DFT results

When LiP (P21/c) is calculated with r2SCAN, the net magnetization is 0.00 Bohr magnetons per atom. We ran r2SCAN+U on SrLaFe2O6 (R-3) and found that its net magnetization is 0.40 Bohr magnetons per atom. When W2HI2Br3 (Cm) is calculated with r2SCAN+U+rVV10, the net magnetization is 0.00 Bohr magnetons per atom. When RbLuHgF6 (P-6) is calculated with r2SCAN, the net magnetization is 0.00 Bohr magnetons per atom. We ran r2SCAN+rVV10 on Sc3PS3 (Pm-3m) and found that its net magnetization is 0.00 Bohr magnetons per atom. When LiMnTiBr6 (P312) is calculated with r2SCAN+U+rVV10 (remark: the magnetic order is undecided), the net magnetization is 0.00 Bohr magnetons per atom. We ran r2SCAN+rVV10 on Rb4Pb2Hf3O7 (P-1) and found that its net magnetization is 0.00 Bohr magnetons per atom. When LiMg2Ir3 (P-62m) is calculated with r2SCAN, the net magnetization is 0.00 Bohr magnetons per atom. When Co2TaWTe2 (R3m) is calculated with r2SCAN+rVV10 (remark: the magnetic order is undecided), the net magnetization is 0.17 Bohr magnetons per atom. We ran r2SCAN on ScZrSb (I4/mmm) and found that its net magnetization is 0.00 Bohr magnetons per atom. When tetragonal Sr2FeReO6 is calculated with r2SCAN, the net magnetization is 0.30 Bohr magnetons per atom. Experiment gives Sr2FeReO6 (I4/m) a saturation moment per atom of 0.27 μB (double perovskite, 4.2 K). When ReB (Pmma) is calculated with PBE, the net magnetization is 0.00 Bohr magnetons per atom.